Simulation summary

orthorhombic SiSeS (No. 46) by PET-MAD-S 1.6+D3(BJ) (machine-learned potential) => excess enthalpy over a mechanical mixture of C2/c SiSe2 and C2/c SiS2 6.023 meV per atom